LiNbO3-type LiTaO₃, Coᵢ
functional: r²SCAN
Bader charge of the Co atom in charge state +4: 1.61 e
Bader charge of the Co atom in charge state +3: 1.41 e
Bader charge of the Co atom in charge state +2: 1.30 e
Bader charge of the Co atom in charge state +1: 0.92 e

ordered AlSb₀.₁₂₅As₀.₈₇₅ (space group No. 216), Coᵢ, ordered phase of the alloy
functional: r²SCAN
Bader charge of the Co atom in charge state +1: 0.13 e

CoCl₂(10-14) + 1 CoCl₂ unit, added Co atom (originally bonded to 4 Cl) carrying 2 NMe2 (the surface has 2 Cl fewer), 1.49 nm² slab cell
functional: r²SCAN+rVV10
Bader net atomic charge (NAC) of Co: 1.04 e
total ligand charge from Bader analysis: -0.88 e
outward shift of the Co atom: 0.12 Å
minimum bond length of the Co atom to the surface: 2.33 Å
CN of Co to the surface (remaining bonds, excluding ligands): 2

CoF₂ (110), top Co atom (originally bonded to 5 F) carrying 1 hfac (the surface has 1 F fewer), 1.25 nm² slab cell
functional: r²SCAN+rVV10
Bader net atomic charge (NAC) of Co: 1.54 e
total ligand charge from Bader analysis: -0.79 e
outward shift of the Co atom: 0.08 Å
minimum bond length of the Co atom to the surface: 1.99 Å
CN of Co to the surface (remaining bonds, excluding ligands): 5